Computed values

compound	symmetry	system	theory	remark	result
moly disilicide	#139	freestanding 0.59 nm (101) film, 6 atomic layers, both faces Si-terminated and cut 0.99 Å above the next Mo layer, 300 K, current along [1-1-1]	PBEsol on rescaled r²SCAN geometries	not checked against measurements	G_ball/W 4.53 G₀/nm; Sharvin conductance per unit cross section G_Sh/A 0.593 ×10¹⁵ S/m²; area-normalized ballistic conductance relative to bulk 3.81; relative conductivity σ/σ_bulk (constant-τ approximation, same τ for both) 2.30
amorphous Al2O3 with 7.2 OH per nm²	-	Cl atom (bonded to Si; accepting an H bond from O) of intact adsorbed SiHCl3, coverage 0.90 per nm²	PBEsol ΔSCF on r²SCAN+rVV10 geometries	not checked against measurements; one small patch, and a learned potential made the glass; the surface is metastable, as it has a lower form; at best metastable, as a reacted form is lower; a bond of the surface opens	Cl 2p3/2 BE shift (reference: Cl attached to Si in SiHCl3 vapor) -2.93 eV
Cu	Fm-3m	cleavage through a sheet of P on Cu sites in the (111) plane, 4.52 P per nm² or 1 per 4 primitive cells of the plane, neutral cell, cut between atomic planes 2.06 Å apart	RPBE on rescaled r²SCAN geometries	not checked against measurements	change in work of separation per P solute atom vs. the undoped crystal, without surface relaxation -0.72 eV; σ_max of the rigid traction–separation curve (estimated at the r²SCAN peak position) 14.5 GPa; estimated change in peak cohesive stress (σ_max − σ_max,pure)/σ_max,pure at the r2SCAN peak-traction opening -16.3 %
aqueous half-reaction [MoO(OH)(H2O)4]²⁺ + e⁻ ⇌ [Mo(OH)3(H2O)3]⁺	-	-	r²SCAN-D4/SMD//B3LYP-D4 with no outer waters and a literature proton hydration energy	the same calculation in ωB97M-V/SMD missed its lab check; the method's mean absolute error on like measurements is 0.26 V	standard electrode potential vs SHE 0.04 V